Computed values

At the r2SCAN+rVV10//rev-vdW-DF2 level, SiI2CH3 adsorbed on Cu(111) (remark: the same calculation in rev-vdW-DF2 missed its lab check; some starts fell apart, so it may be short-lived) shows an energy of formation from CH4(g), SiH4(g), HI(g) and H2(g) of -1.87 eV.